Calculated properties

trigonal Co₂NiAg (space group P3m1, No. 156), +1% uniaxial strain along [0001], other dimensions held by PBEsol -> average nearest-neighbor distance ⟨dNN⟩ 2.474 Å, shortest Ag–neighbor distance in the first coordination shell 2.575 Å, maximum first-shell bond length around silver 2.767 Å